| Compound | Functional | Remark | Log10 of the rate constant in cm³ molecule⁻¹ s⁻¹ (100 °C, high-pressure limit) | Log10 of the rate constant in cm³ molecule⁻¹ s⁻¹ (200 °C, high-pressure limit) | Log10 of the rate constant in cm³ molecule⁻¹ s⁻¹ (300 °C, high-pressure limit) | Log10 of the rate constant in cm³ molecule⁻¹ s⁻¹ (400 °C, high-pressure limit) |
|---|---|---|---|---|---|---|
| the gas-phase ligand exchange PtHCl(CO)2 + SiH4 → PtH2(CO)2 + SiH3Cl | transition-state theory with Eckart tunneling on r²SCAN-D4//ωB97X-D3(BJ) | not checked against measurements | -23.5 | -21.2 | -19.8 | -18.8 |